Calculated properties

a collision-limit estimate on PBE0-D3(BJ) predicts that the gas-phase reaction MgCp2(NHMe2) → MgCp2 + HNMe2 (remark: not checked against measurements) has a log₁₀ of the upper-bound high-pressure-limit rate coefficient in s⁻¹ at 200 °C of 11.9 and a log₁₀ of the upper-bound high-pressure-limit rate coefficient in s⁻¹ at 300 °C of 13.0.
a collision-limit estimate on r2SCAN-D4//PBE0-D3(BJ) predicts that the gas-phase reaction GeMeCl3 → GeCl3 + Me (remark: not checked against measurements) has a log₁₀ of the upper-bound high-pressure-limit rate coefficient in s⁻¹ at 200 °C of -14.6, a log₁₀ of the upper-bound high-pressure-limit rate coefficient in s⁻¹ at 300 °C of -8.9 and a log₁₀ of the upper-bound high-pressure-limit rate coefficient in s⁻¹ at 400 °C of -4.8.
a collision-limit estimate on CCSD(T)//PBE0-D3(BJ) gives the gas-phase reaction GaEt3(NH2Me) → GaEt3 + MeNH2 (remark: not checked against measurements) a log₁₀ of the upper-bound high-pressure-limit rate coefficient in s⁻¹ at 200 °C of 9.2, a log₁₀ of the upper-bound high-pressure-limit rate coefficient in s⁻¹ at 300 °C of 10.8 and a log₁₀ of the upper-bound high-pressure-limit rate coefficient in s⁻¹ at 400 °C of 11.9.
a collision-limit estimate on ωB97M(2)//PBE0-D3(BJ) predicts that the gas-phase reaction RhCp(C2Me2)(CO) → RhCp(CO) + butyne (C2Me2: 2-butyne, butyne: 2-butyne) (remark: not checked against measurements; a ground state's spin is unsure) has a log₁₀ of the upper-bound high-pressure-limit rate coefficient in s⁻¹ at 200 °C of -2.9, a log₁₀ of the upper-bound high-pressure-limit rate coefficient in s⁻¹ at 300 °C of 0.8 and a log₁₀ of the upper-bound high-pressure-limit rate coefficient in s⁻¹ at 400 °C of 3.5.
a collision-limit estimate on ωB97M-V//PBE0-D3(BJ) predicts that the gas-phase reaction Nb(NtBu)Br3 → Nb(NtBu)Br2 + Br (remark: not checked against measurements) has a log₁₀ of the upper-bound high-pressure-limit rate coefficient in s⁻¹ at 200 °C of -21.6, a log₁₀ of the upper-bound high-pressure-limit rate coefficient in s⁻¹ at 300 °C of -14.7 and a log₁₀ of the upper-bound high-pressure-limit rate coefficient in s⁻¹ at 400 °C of -9.7.
a collision-limit estimate on ωB97M-V//PBE0-D3(BJ) gives the gas-phase reaction Ru(thd)2 → Ru(thd) + thd (thd: 2,2,6,6-tetramethyl-3,5-heptanedionato) (remark: not checked against measurements; a ground state's spin is unsure) a log₁₀ of the upper-bound high-pressure-limit rate coefficient in s⁻¹ at 200 °C of -27.1, a log₁₀ of the upper-bound high-pressure-limit rate coefficient in s⁻¹ at 300 °C of -18.5 and a log₁₀ of the upper-bound high-pressure-limit rate coefficient in s⁻¹ at 400 °C of -12.4.
a collision-limit estimate on ωB97M(2)//PBE0-D3(BJ) gives the gas-phase reaction Ti(NMe2)3(O2CH) → Ti(NMe2)3 + O2CH (remark: not checked against measurements) a log₁₀ of the upper-bound high-pressure-limit rate coefficient in s⁻¹ at 200 °C of -36.1, a log₁₀ of the upper-bound high-pressure-limit rate coefficient in s⁻¹ at 300 °C of -26.4 and a log₁₀ of the upper-bound high-pressure-limit rate coefficient in s⁻¹ at 400 °C of -19.6.
a collision-limit estimate on CCSD(T)//PBE0-D3(BJ) gives the gas-phase reaction YCp3(OH2) → YCp3 + H2O (remark: not checked against measurements) a log₁₀ of the upper-bound high-pressure-limit rate coefficient in s⁻¹ at 200 °C of 10.6, a log₁₀ of the upper-bound high-pressure-limit rate coefficient in s⁻¹ at 300 °C of 11.5 and a log₁₀ of the upper-bound high-pressure-limit rate coefficient in s⁻¹ at 400 °C of 12.1.
a collision-limit estimate on PBE0-D3(BJ) predicts that the gas-phase reaction Cr(C6H6)2 → Cr(C6H6) + C6H6 (remark: not checked against measurements) has a log₁₀ of the upper-bound high-pressure-limit rate coefficient in s⁻¹ at 200 °C of 0.7, a log₁₀ of the upper-bound high-pressure-limit rate coefficient in s⁻¹ at 300 °C of 4.4 and a log₁₀ of the upper-bound high-pressure-limit rate coefficient in s⁻¹ at 400 °C of 6.9.
a collision-limit estimate on ωB97M-V//PBE0-D3(BJ) predicts that the gas-phase reaction GeMe3(hmds) → GeMe3 + hmds (hmds: bis(trimethylsilyl)amido) (remark: not checked against measurements) has a log₁₀ of the upper-bound high-pressure-limit rate coefficient in s⁻¹ at 200 °C of -20.6, a log₁₀ of the upper-bound high-pressure-limit rate coefficient in s⁻¹ at 300 °C of -13.3 and a log₁₀ of the upper-bound high-pressure-limit rate coefficient in s⁻¹ at 400 °C of -8.2.
a collision-limit estimate on ωB97M-V//PBE0-D3(BJ) gives the gas-phase reaction W(NtBu)2Cl2 → W(NtBu)2Cl + Cl (remark: not checked against measurements) a log₁₀ of the upper-bound high-pressure-limit rate coefficient in s⁻¹ at 200 °C of -30.0, a log₁₀ of the upper-bound high-pressure-limit rate coefficient in s⁻¹ at 300 °C of -21.6 and a log₁₀ of the upper-bound high-pressure-limit rate coefficient in s⁻¹ at 400 °C of -15.8.
a collision-limit estimate on ωB97M-V//PBE0-D3(BJ) gives the gas-phase reaction Ru(PhEt)(cod) → Ru(PhEt) + cod (PhEt: ethylbenzene, cod: 1,5-cyclooctadiene) (remark: not checked against measurements; unsure, as CCSD(T) disagrees) a log₁₀ of the upper-bound high-pressure-limit rate coefficient in s⁻¹ at 200 °C of -16.8, a log₁₀ of the upper-bound high-pressure-limit rate coefficient in s⁻¹ at 300 °C of -10.1 and a log₁₀ of the upper-bound high-pressure-limit rate coefficient in s⁻¹ at 400 °C of -5.4.
a collision-limit estimate on r2SCAN-D4//PBE0-D3(BJ) gives the gas-phase reaction Mn(guan)2 → Mn(guan) + guan (guan: N,N'-diisopropyl-2-dimethylamidoguanidinato) (remark: not checked against measurements) a log₁₀ of the upper-bound high-pressure-limit rate coefficient in s⁻¹ at 200 °C of -18.2, a log₁₀ of the upper-bound high-pressure-limit rate coefficient in s⁻¹ at 300 °C of -11.2 and a log₁₀ of the upper-bound high-pressure-limit rate coefficient in s⁻¹ at 400 °C of -6.3.
a collision-limit estimate on ωB97M(2)//PBE0-D3(BJ) gives the gas-phase reaction AsMe2(CF3) → AsMe2 + CF3 (remark: not checked against measurements) a log₁₀ of the upper-bound high-pressure-limit rate coefficient in s⁻¹ at 200 °C of -12.6, a log₁₀ of the upper-bound high-pressure-limit rate coefficient in s⁻¹ at 300 °C of -7.1 and a log₁₀ of the upper-bound high-pressure-limit rate coefficient in s⁻¹ at 400 °C of -3.3.
a collision-limit estimate on ωB97M-V//PBE0-D3(BJ) gives the gas-phase reaction CH2Br2 → CH2Br + Br (remark: not checked against measurements) a log₁₀ of the upper-bound high-pressure-limit rate coefficient in s⁻¹ at 200 °C of -11.9, a log₁₀ of the upper-bound high-pressure-limit rate coefficient in s⁻¹ at 300 °C of -6.8 and a log₁₀ of the upper-bound high-pressure-limit rate coefficient in s⁻¹ at 400 °C of -3.3.
a collision-limit estimate on ωB97M-V//PBE0-D3(BJ) predicts that the gas-phase reaction SiMe3(CH2Ph) → SiMe3 + CH2Ph (remark: not checked against measurements) has a log₁₀ of the upper-bound high-pressure-limit rate coefficient in s⁻¹ at 200 °C of -18.4, a log₁₀ of the upper-bound high-pressure-limit rate coefficient in s⁻¹ at 300 °C of -11.7 and a log₁₀ of the upper-bound high-pressure-limit rate coefficient in s⁻¹ at 400 °C of -7.0.
a collision-limit estimate on ωB97M(2)//PBE0-D3(BJ) predicts that the gas-phase reaction SnCl3(OSiH3) → SnCl2(OSiH3) + Cl (remark: not checked against measurements) has a log₁₀ of the upper-bound high-pressure-limit rate coefficient in s⁻¹ at 200 °C of -22.0, a log₁₀ of the upper-bound high-pressure-limit rate coefficient in s⁻¹ at 300 °C of -15.2 and a log₁₀ of the upper-bound high-pressure-limit rate coefficient in s⁻¹ at 400 °C of -10.4.
a collision-limit estimate on ωB97M(2)//PBE0-D3(BJ) predicts that the gas-phase reaction RuCp(allyl)(CO) → Ru(allyl)(CO) + Cp (remark: not checked against measurements; far from the other functionals) has a log₁₀ of the upper-bound high-pressure-limit rate coefficient in s⁻¹ at 200 °C of -31.4, a log₁₀ of the upper-bound high-pressure-limit rate coefficient in s⁻¹ at 300 °C of -22.2 and a log₁₀ of the upper-bound high-pressure-limit rate coefficient in s⁻¹ at 400 °C of -15.8.
a collision-limit estimate on ωB97M(2)//PBE0-D3(BJ) predicts that the gas-phase reaction ScCl3(NCMe) → ScCl3 + MeCN (NCMe: acetonitrile) (remark: not checked against measurements) has a log₁₀ of the upper-bound high-pressure-limit rate coefficient in s⁻¹ at 200 °C of 2.2, a log₁₀ of the upper-bound high-pressure-limit rate coefficient in s⁻¹ at 300 °C of 4.8 and a log₁₀ of the upper-bound high-pressure-limit rate coefficient in s⁻¹ at 400 °C of 6.7.
a collision-limit estimate on r2SCAN-D4//PBE0-D3(BJ) gives the gas-phase reaction WCl5(OtBu) → WCl5 + OtBu (remark: not checked against measurements; spin-orbit coupling is treated only roughly) a log₁₀ of the upper-bound high-pressure-limit rate coefficient in s⁻¹ at 200 °C of -12.7, a log₁₀ of the upper-bound high-pressure-limit rate coefficient in s⁻¹ at 300 °C of -7.1 and a log₁₀ of the upper-bound high-pressure-limit rate coefficient in s⁻¹ at 400 °C of -3.1.
a collision-limit estimate on ωB97M-V//PBE0-D3(BJ) gives the gas-phase reaction ZnCl(acac) → Zn(acac) + Cl (acac: acetylacetonato) (remark: not checked against measurements) a log₁₀ of the upper-bound high-pressure-limit rate coefficient in s⁻¹ at 200 °C of -32.7, a log₁₀ of the upper-bound high-pressure-limit rate coefficient in s⁻¹ at 300 °C of -24.0 and a log₁₀ of the upper-bound high-pressure-limit rate coefficient in s⁻¹ at 400 °C of -17.9.
a collision-limit estimate on ωB97M(2)//PBE0-D3(BJ) gives the gas-phase reaction GePhCl3 → GeCl3 + Ph (remark: not checked against measurements) a log₁₀ of the upper-bound high-pressure-limit rate coefficient in s⁻¹ at 200 °C of -22.2, a log₁₀ of the upper-bound high-pressure-limit rate coefficient in s⁻¹ at 300 °C of -14.9 and a log₁₀ of the upper-bound high-pressure-limit rate coefficient in s⁻¹ at 400 °C of -9.8.
a collision-limit estimate on ωB97M(2)//PBE0-D3(BJ) predicts that the gas-phase reaction In(NEt2) → In + NEt2 (remark: not checked against measurements; spin-orbit coupling is treated only roughly) has a log₁₀ of the upper-bound high-pressure-limit rate coefficient in s⁻¹ at 200 °C of -10.8, a log₁₀ of the upper-bound high-pressure-limit rate coefficient in s⁻¹ at 300 °C of -6.0 and a log₁₀ of the upper-bound high-pressure-limit rate coefficient in s⁻¹ at 400 °C of -2.7.
a collision-limit estimate on r2SCAN-D4//PBE0-D3(BJ) gives the gas-phase reaction HfCp(NMe2)3 → Hf(NMe2)3 + Cp (remark: not checked against measurements) a log₁₀ of the upper-bound high-pressure-limit rate coefficient in s⁻¹ at 200 °C of -23.0, a log₁₀ of the upper-bound high-pressure-limit rate coefficient in s⁻¹ at 300 °C of -15.5 and a log₁₀ of the upper-bound high-pressure-limit rate coefficient in s⁻¹ at 400 °C of -10.2.
a collision-limit estimate on ωB97M(2)//PBE0-D3(BJ) gives the gas-phase reaction FeCpMe(CO)2 → FeMe(CO)2 + Cp (remark: not checked against measurements; far from the other functionals; a ground state's spin is unsure) a log₁₀ of the upper-bound high-pressure-limit rate coefficient in s⁻¹ at 200 °C of -41.2, a log₁₀ of the upper-bound high-pressure-limit rate coefficient in s⁻¹ at 300 °C of -30.1 and a log₁₀ of the upper-bound high-pressure-limit rate coefficient in s⁻¹ at 400 °C of -22.2.
a collision-limit estimate on r2SCAN-D4//PBE0-D3(BJ) gives the gas-phase reaction ReCp(CO)2(N2) → ReCp(CO)2 + N2 (remark: not checked against measurements) a log₁₀ of the upper-bound high-pressure-limit rate coefficient in s⁻¹ at 200 °C of -1.4, a log₁₀ of the upper-bound high-pressure-limit rate coefficient in s⁻¹ at 300 °C of 1.9 and a log₁₀ of the upper-bound high-pressure-limit rate coefficient in s⁻¹ at 400 °C of 4.2.
a collision-limit estimate on ωB97M(2)//PBE0-D3(BJ) gives the gas-phase reaction La(triaz)3 → La(triaz)2 + triaz (triaz: 1,3-diisopropyltriazenido) (remark: not checked against measurements; the functionals disagree widely) a log₁₀ of the upper-bound high-pressure-limit rate coefficient in s⁻¹ at 200 °C of -28.9, a log₁₀ of the upper-bound high-pressure-limit rate coefficient in s⁻¹ at 300 °C of -20.0 and a log₁₀ of the upper-bound high-pressure-limit rate coefficient in s⁻¹ at 400 °C of -13.8.
a collision-limit estimate on r2SCAN-D4//PBE0-D3(BJ) gives the gas-phase reaction CH3Cl → CH3 + Cl (remark: not checked against measurements) a log₁₀ of the upper-bound high-pressure-limit rate coefficient in s⁻¹ at 200 °C of -20.2, a log₁₀ of the upper-bound high-pressure-limit rate coefficient in s⁻¹ at 300 °C of -13.7 and a log₁₀ of the upper-bound high-pressure-limit rate coefficient in s⁻¹ at 400 °C of -9.2.
a collision-limit estimate on PBE0-D3(BJ) gives the gas-phase reaction Hf(SiMe3)(OMe)3 → Hf(OMe)3 + SiMe3 (remark: not checked against measurements) a log₁₀ of the upper-bound high-pressure-limit rate coefficient in s⁻¹ at 200 °C of -7.7, a log₁₀ of the upper-bound high-pressure-limit rate coefficient in s⁻¹ at 300 °C of -2.7 and a log₁₀ of the upper-bound high-pressure-limit rate coefficient in s⁻¹ at 400 °C of 0.8.
a collision-limit estimate on r2SCAN-D4//PBE0-D3(BJ) gives the gas-phase reaction Fe(vtms)(CO)4 → Fe(CO)4 + SiMe3(vinyl) (vtms: vinyltrimethylsilane) (remark: not checked against measurements; a ground state's spin is unsure) a log₁₀ of the upper-bound high-pressure-limit rate coefficient in s⁻¹ at 200 °C of 6.2, a log₁₀ of the upper-bound high-pressure-limit rate coefficient in s⁻¹ at 300 °C of 8.8 and a log₁₀ of the upper-bound high-pressure-limit rate coefficient in s⁻¹ at 400 °C of 10.6.
a collision-limit estimate on r2SCAN-D4//PBE0-D3(BJ) predicts that the gas-phase reaction TaCl5(NH3) → TaCl5 + NH3 (remark: not checked against measurements) has a log₁₀ of the upper-bound high-pressure-limit rate coefficient in s⁻¹ at 200 °C of 5.5, a log₁₀ of the upper-bound high-pressure-limit rate coefficient in s⁻¹ at 300 °C of 7.6 and a log₁₀ of the upper-bound high-pressure-limit rate coefficient in s⁻¹ at 400 °C of 9.1.
a collision-limit estimate on r2SCAN-D4//PBE0-D3(BJ) predicts that the gas-phase reaction [HfCl4]2 → 2 HfCl4 (remark: not checked against measurements; at the collision or kT/h limit) has a log₁₀ of the upper-bound high-pressure-limit rate coefficient in s⁻¹ at 200 °C of 13.0.